With r²SCAN, we obtain for IrVO5 in C2/c, monoclinic an elastic stiffness C11 of 239 GPa, an elastic stiffness C12 of 32.1 GPa, an elastic stiffness C13 of 111 GPa, an elastic stiffness C22 of 35.4 GPa, an elastic stiffness C23 of 22.7 GPa and an elastic stiffness C33 of 267 GPa.

Calculations on MgTeO4 in Pnc2 with r²SCAN yield an elastic stiffness C44 of 152 GPa, an elastic stiffness C55 of 72.7 GPa and an elastic stiffness C66 of 93.4 GPa.

With r²SCAN, we obtain for LaNi2B in P6222, hexagonal an elastic stiffness C11 of 191 GPa, an elastic stiffness C12 of 101 GPa, an elastic stiffness C13 of 107 GPa, an elastic stiffness C33 of 140 GPa and an elastic stiffness C44 of 40.1 GPa.

Calculations on AuSnF6 in P-1, triclinic with r²SCAN+rVV10 yield an elastic stiffness C44 of 11.0 GPa, an elastic stiffness C55 of 27.6 GPa, an elastic stiffness C66 of 11.8 GPa, an elastic stiffness C14 of 10.3 GPa, an elastic stiffness C15 of -3.7 GPa and an elastic stiffness C16 of 5.5 GPa.

With r²SCAN, we obtain for Er4Pt9Al24 in P-1, triclinic an elastic stiffness C44 of 82.2 GPa, an elastic stiffness C55 of 81.7 GPa, an elastic stiffness C66 of 86.2 GPa, an elastic stiffness C14 of 1.5 GPa, an elastic stiffness C15 of -0.2 GPa and an elastic stiffness C16 of 1.1 GPa.

With r²SCAN, we obtain for NiPd3Zn12 in P4/mmm, tetragonal an elastic stiffness C11 of 158 GPa, an elastic stiffness C12 of 116 GPa, an elastic stiffness C13 of 123 GPa, an elastic stiffness C33 of 151 GPa, an elastic stiffness C44 of 71.4 GPa and an elastic stiffness C66 of 70.4 GPa.

With r²SCAN, we obtain for Cu3TaTe2S2 in Cmm2, orthorhombic an elastic stiffness C11 of 97.5 GPa, an elastic stiffness C12 of 21.7 GPa, an elastic stiffness C13 of 20.3 GPa, an elastic stiffness C22 of 68.8 GPa, an elastic stiffness C23 of 16.2 GPa and an elastic stiffness C33 of 75.6 GPa.

With r²SCAN, we obtain for Sc2MnC2 in C2/m an elastic stiffness C11 of 246 GPa, an elastic stiffness C12 of 52.2 GPa, an elastic stiffness C13 of 59.4 GPa, an elastic stiffness C22 of 289 GPa, an elastic stiffness C23 of 49.1 GPa and an elastic stiffness C33 of 215 GPa.